Calculated properties

Mo(110), with half a layer of O in threefold hollows (2×1), C atom (bonded to 3 H and C; one of 4 alike) of intact adsorbed SiH3(NiPr2), coverage 0.89 per nm²; PBEsol ΔSCF on r2SCAN+rVV10 geometries (remark: its lab check passed, but had no case like this; at best metastable, as a reacted form is lower; the hole is probably overscreened in this small cell); C 1s binding energy (referenced to the Fermi level, calibrated to one measured line) 284.52 eV
amorphous indium gallium zinc oxide with an atomic ratio of In:Ga:Zn = 2:3:1, In atom (bonded to 5 O at 2.08 to 2.22 Å), pristine structure from quench run 1; HSE06 on r2SCAN geometries (remark: such values missed their lab check, which had only other elements; a learned potential made the glass); ¹¹⁵In NMR quadrupolar coupling parameter C_Q 197 MHz
amorphous SiO2 containing 1.4 free OH per nm², top Si atom (originally bonded to 4 O) carrying 1 OiPr (the surface has 1 H on its O atoms), 1.45 nm^2 surface supercell; r2SCAN+rVV10 (remark: one patch of a glass that a learned potential made; the site is in a strained three-membered ring; the surface is metastable, as it has a lower form); Bader charge on Si 3.34 e; total Bader charge on the ligands -0.82 e; outward shift of the Si atom -0.34 angstrom; minimum bond length of the Si atom to the surface 1.61 angstrom; CN of Si to the surface (remaining bonds, excluding ligands) 2
amorphous indium gallium zinc oxide with an atomic ratio of In:Ga:Zn = 5:1:6, O atom (neighbours In at 2.10 Å (which has 4 O), Zn at 2.14 Å (5 O), In at 2.16 Å (5 O), Zn at 2.24 Å (5 O)), pristine structure from quench run 2, 1 eV line broadening, absolute energy scale set by the measured peak of ZnO; r2SCAN with a full core hole (remark: not checked against measurements; a learned potential made the glass); maximum cross-section σ_max of the 1st of 2 O K-edge absorption peaks 1.03 Mb; O K-edge absorption cross section at the 2nd of 2 peaks 0.81 Mb
gas-phase dissociation SnMe(NMe2)2⁻ → SnMe(NMe2) + NMe2⁻; ωB97M-V//ωB97X-D3(BJ) (remark: not checked against measurements); 0 K dissociation energy 2.55 eV
nitrogen substituting for oxygen in amorphous InGaZnO4 with a low density of 4.75 g/cm³, charge +1, as N bonded to an O, with O bonded to Ga at 1.85 Å, Zn at 2.03 Å, and N bonded to Ga at 1.96 Å, Zn at 2.02 Å, In at 2.27 Å; r2SCAN (remark: a learned potential made the glass); length of the O–N bond 1.494 angstrom; highest local vibrational mode frequency of the defect (harmonic, frozen host) 854 cm-1; Bader charge q_Bader of that O -0.90 e; Bader charge q_Bader of that N -0.88 e
the gas-phase dissociative electron attachment e⁻ + THF → C4H7O (SMILES [CH]1CCCO1) + H⁻, parent molecule: tetrahydrofuran; B2GP-PLYP-D3(BJ)//ωB97X-D3(BJ) (remark: not checked against measurements); thermochemical threshold at 0 K 3.34 eV
the gas-phase reaction Al(C2H5)2(EtCp) → AlH(C2H5)(EtCp) + C2H4; ωB97M-V//PBE0-D3(BJ) (remark: this method missed its lab check); heat of reaction, ΔH, at 298 K 115.8 kJ mol⁻¹
gaseous ZrH4, name: zirconium tetrahydride; PBE0-D3(BJ)//ωB97X-D3(BJ) (remark: not checked against measurements); vertical IE 10.70 eV; ionization energy (adiabatic, cation rearranged) 8.09 eV; electron affinity (vertical) 0.68 eV; adiabatic electron affinity 0.95 eV; anion vertical electron detachment energy (VEDE) 1.14 eV
the gas-phase dissociative electron attachment e⁻ + GeH3(NiPr2) → GeH3⁻ + NiPr2; r2SCAN-D4//ωB97X-D3(BJ) (remark: not checked against measurements); thermochemical threshold at 0 K 1.04 eV
α-alumina in R-3c, pair made of carbon incorporated on the aluminum sublattice and an oxygen self-interstitial, charge +1, C1 symmetry, local vibrational mode: the 4th highest of 4; r2SCAN; proportion of the vibrational mode's kinetic energy localised on the oxygen of the defect 0.23; squared amplitude of the normalised mass-weighted eigenvector on one O atom at a distance of 1.38 Å from the defect C 0.23; squared amplitude of the normalised mass-weighted eigenvector on one O atom at a distance of 1.42 Å from the defect C 0.17; squared amplitude of the normalised mass-weighted eigenvector on one O atom at a distance of 1.41 Å from the defect C 0.16; fractional contribution to the kinetic energy of the mode from one oxygen atom located 1.47 Å from the defect oxygen 0.07; proportion of the vibrational mode's kinetic energy localised on the carbon of the defect 0.06
orthorhombic titanium monosilicide in Pnma, copper incorporated on the titanium sublattice; RPBE + defect scattering theory (remark: not checked against measurements; only the initial slope, as a whole at.% may add far less); isotropic average of the dilute-limit defect resistivity per at.% 114 μΩ cm per at.%